CH3CH2OH* → CH3CHOH* + H* on Ir(111) precovered with 2.9 CH2CHCH2/nm² (1.03 nm² surface supercell) was studied in RPBE//rev-vdW-DF2, where its reverse activation barrier from the separately adsorbed products equals 0.85 eV.

indium solute at the Σ11[1-10](113) symmetrical tilt grain boundary in face-centered cubic rhodium (0.84 nm² per solute atom) was studied in RPBE (remark: only its sign in r2SCAN was checked against measurements), where its Rice-Wang change in the work of separation per solute atom (negative if embrittling) (solute at its most stable site on either fracture surface) equals -1.08 eV.

Within r²SCAN+rVV10, one Kr atom in vitreous Ta2O5 (at one cell's bottleneck, in a ring of 8 Ta and 8 O atoms, centred 1.63 Å from the nearest atom of the undisturbed glass, closest contact Kr to O 2.58 Å) (remark: a learned potential made the glass; bonds of the glass change) is found to have a length of the hop over the barrier of 4.8 Å, a largest net move of an atom of the glass in the hop over the barrier of 1.5 Å, a barrier of that single hop from its shallower side (at coarser settings) of 0.78 eV and a barrier of that single hop from its deeper side (at coarser settings) of 2.22 eV.

The etch step (*O)2Si(OH)2 + H2O(g) → (*O)Si(OH)3 + *OH (H2O breaking the Si-O back bond; once the site has reacted with 1 H2O) on amorphous SiO2 with 1.4 free OH per nm² (at the Si that starts bonded to O at 1.61, O at 1.63, O at 1.63 and O at 1.64 Å, whose 1.61 Å bond breaks, 1.45 nm² cell) was studied in RPBE//r²SCAN+rVV10 (remark: r2SCAN+rVV10 missed its lab check on barriers; one patch of a glass that a learned potential made; one site of one small amorphous model; the surface is metastable, as it has a lower form), where its activation barrier (from the adsorbed state) equals 1.74 eV, its transition-state energy (relative to the separated reactants) equals 1.60 eV and its reverse barrier equals 1.36 eV.

Within r²SCAN molecular dynamics, one impact of a neutral 25 eV O atom on rearranged form of amorphous Si3N4 with NH2 and NH (incident along the normal, on a line that passes 1.12 Å from N 4.2 Å below the top and 0.41 Å from Si 5.2 Å below the top, slab at 0 K, depths below the host's highest atom, negative above it) (remark: one trajectory, not a mean; a learned potential made the glass) is found to have a kinetic energy of the slab (at 0.5 fs) of 0.00 eV, a kinetic energy of the slab (at 4.1 fs) of 0.00 eV, a kinetic energy of the slab (at 7.8 fs) of 0.00 eV, a kinetic energy of the slab (at 11.4 fs) of 0.01 eV, a kinetic energy of the slab (at 15 fs) of 0.02 eV and a kinetic energy of the slab (at 18.6 fs) of 0.03 eV.

the gas-phase ion-pair formation e⁻ + MgPh2 → MgPh⁺ + Ph⁻ + e⁻ was studied in ωB97M-V//ωB97X-D3(BJ) (remark: not checked against measurements), where its thermochemical threshold energy at 0 K equals 8.55 eV.

Chlorine atoms randomly occupying molybdenum lattice sites in molybdenum (Mo) [Im-3m] (c = 6.0/100 per lattice site, no phonons, direction-averaged) was studied in r²SCAN + Kubo-Greenwood on PBEsol geometries, where its residual resistivity equals 52.8 μΩ cm and its residual resistivity per defect concentration equals 8.8 μΩ cm per % of sites.

Within rev-vdW-DF2 with HSE06 band edges, Ge on Te's site in Mg3CdTe4 [P-43m] (an ordered alloy, with the pure elements as reservoirs) (remark: not checked against measurements) is found to have a formation energy with Fermi level in mid gap of 3.43 eV and a most stable charge with Fermi level in mid gap of 0.00 e.